DFT results

According to HSE06, Bi2CmO4At (No. 123) has a calculated bandgap of 1.17 eV.
According to HSE06, C4H4O4N2 (No. 14) has a calculated bandgap of 2.84 eV.
According to HSE06, KTlTcBr6 (No. 163) has a calculated bandgap of 2.21 eV.
According to HSE06, CsK3As2O5 (No. 8) has a calculated bandgap of 4.33 eV.
According to r2SCAN, Ti4Ir7Si6 (No. 229) has a calculated bandgap of 0.00 eV.
According to HSE06, Cs2CrH5 (No. 123) has a calculated bandgap of 3.55 eV.
According to HSE06, Tc3Se4Cl (No. 2) has a calculated bandgap of 1.12 eV.
According to HSE06, HfSnS4 (No. 10) has a calculated bandgap of 0.84 eV.
According to r2SCAN, CaYNi (Cmcm) has a calculated bandgap of 0.00 eV.
According to r2SCAN, Mg2Au3Bi (No. 123) has a calculated bandgap of 0.00 eV.
At the r2SCAN level, Zr2Ta4Sn3C3 (No. 15) shows a calculated bandgap of 0.00 eV.
According to HSE06, NiTa8C4S8 (R-3m) has a calculated bandgap of 0.00 eV.
At the HSE06 level, CaTcO4Br (C2/m) shows a calculated bandgap of 2.71 eV.
At the HSE06 level, Rb2Ce2CdSe6 (No. 12) shows a calculated bandgap of 1.88 eV.
According to HSE06, SrAcGaS4 (No. 11) has a calculated bandgap of 2.69 eV.
According to r2SCAN+rVV10, Cs8PI5 (I-4) has a calculated bandgap of 1.09 eV.